First-principles data

compound; space group; method; density of electronic states at ε_F [per eV per atom]
DyRhZn intermetallic; Pnma; DFT (r2SCAN); 0.44